Calculated properties

formula  symmetry  system  theory  remark  result
the gas-phase dissociative electron attachment e⁻ + P(CF3)2 → P(CF3) + CF3⁻  -  -  PBE0-D3(BJ)//ωB97X-D3(BJ)  not checked against measurements  thermodynamic energy threshold E_thr at 0 K 1.17 eV
HF-mediated In–As bond scission in the InAs model cluster In(OH)₂(H₂O)-AsH₂ in water  -  3 further explicit waters, etchant at 1 mol/L, a path on which the metal first binds the new group  ωB97M-V/C-PCM//B3LYP-D4  this method missed its lab check; the change with temperature is unreliable; the metal has fewer neighbors than in many solids, so may react far more easily than its film; the metal may hold too few waters; ωB97M-V's barriers on metals are below measured ones  log10 of the pseudo-first-order Eyring rate constant per bond in s⁻¹ at 80 °C and 1 mol/L etchant -2.4
C  Fd-3m  under a constant hydrostatic pressure of 4 GPa, in tension along [111], other stresses relaxed, stress and strain counted from the hydrostatic state  RPBE  not checked against measurements  ideal strength in tension (first peak of the true stress vs. strain curve) 83.1 GPa; critical engineering strain ε_c at peak tensile stress 12.5 %
V_O in low-density a-InGaZnO₄ (4.75 g/cm³)  -  168-atom sample no. 5  DFT-HSE06  a learned potential made the glass; not checked against measurements; the RPA puts such levels lower in energy  (+2/0) charge transition level below the conduction band minimum, between the most stable site of each charge state 0.20 eV
amorphous In-Ga-Zn oxide (In:Ga:Zn = 5:1:3)  -  Ga atom (with a share of the trapped electrons; neighbours O at 1.87, 1.88 and 1.95 Å; nearest metal Zn at 2.72 Å; 1.56 Å from the defect) at an O vacancy (charge 0; the missing O was bonded to 1 Ga and 2 Zn; nearest metals Ga at 1.6 Å, Zn at 1.7 Å, Zn at 1.8 Å, In at 3.0 Å and Ga at 3.4 Å)  DFT-r2SCAN  a learned potential made the glass  excess s-electron population in the atomic sphere over that of the same atom in the absence of the defect 0.06
clean α-Al₂O₃(0001) surface  -  surface Al atom (bonded to 3 O, and to O of the adsorbate; 0.4 Å above the adsorbate-free surface's top heavy atom) beside adsorbed atomic O, coverage 0.73 per nm²  PBEsol ΔSCF on r2SCAN+rVV10 geometries  its calibration, in a metal, may not carry over  Al 2p3/2 core-level binding energy (CLBE, from the surface's pre-adsorption vacuum level, aligned to one measured peak) 78.78 eV
silylation channel of the gas-phase TaF₅ + SiH₄ reaction leading to Ta(SiH₃)F₄ + HF  -  -  PBE0-D3(BJ)//ωB97X-D3(BJ)  not checked against measurements  298 K reaction enthalpy 161.3 kJ mol⁻¹
CO⁺ + Fe(C₂H₄)(CO)₃ + 2e⁻ fragmentation channel of gas-phase Fe(C₂H₄)(CO)₄ under electron impact  -  -  B2GP-PLYP-D3(BJ)//ωB97X-D3(BJ)  not checked against measurements; the double hybrid and the other functionals disagree; a ground state's spin is unsure; spin-contaminated  thermodynamic energy threshold E_thr at 0 K 17.43 eV
amorphous HfO2 with 6.7 OH per nm²  -  reaction EtI → I* + C2H5* (EtI = iodoethane), 1.19 nm² cell  rev-vdW-DF2//r2SCAN+rVV10  r2SCAN+rVV10 missed its lab check on barriers; one patch of a glass that a learned potential made  reaction barrier from the adsorbed state 1.10 eV; E_TS − E(separated reactants) 0.39 eV
AlHMe2 adsorbed on Si(100)-(2×1), with one OH and one H on each dimer, and every OH on the same side of the row  -  coverage 0.85 per nm², intact  ωB97M-V//r2SCAN+rVV10  not checked against measurements; counts from the monomer, though the vapour can be largely dimers  ΔE_ads (negative means binding) -1.44 eV
Si–Si bond-breaking reaction of NH₄⁺/F⁻ with Si(SiH₃)(OH)₂-SiH₃, a cluster model for silicon, in water  -  3 further explicit waters, etchant at 1 mol/L, its parts already together, associative path  ωB97M-V/SMD//B3LYP-D4  this method missed its lab check  electronic energy change on forming the reactant complex from the isolated reactants -53.2 kJ mol⁻¹; ΔE_elec of TS1 (Si-F formation) vs. separated reactants -29.3 kJ mol⁻¹; ΔE_el (separated reactants → INT1 adduct) -40.8 kJ mol⁻¹; E_el(TS2, Si–Si breaking) − E_el(separated reactants) -22.8 kJ mol⁻¹; E_el(INT2, bond cleaved, new group on the center) − E_el(separated reactants) -30.5 kJ mol⁻¹; ΔE_el of the H-transfer transition state TS3 vs. separated reactants -20.3 kJ mol⁻¹
clean TiN (100) facet  -  bis(ethylcyclopentadienyl)ruthenium adsorbed on a full inhibitor layer of bis(dimethylamino)dimethylsilane (bound by SiMe2(NMe2)2 → SiC4H12N* + C2H6N*; 1.1 per nm²), less one molecule per cell,, 1.78 nm² cell, gas at 10 Pa  transition-state theory on optB88-vdW//r2SCAN+rVV10  not checked against measurements; with estimated vibrations  log10 of the fractional coverage of physisorbed or chemisorbed intact molecules in equilibrium with the gas at 250 °C, not counting reactions -3.5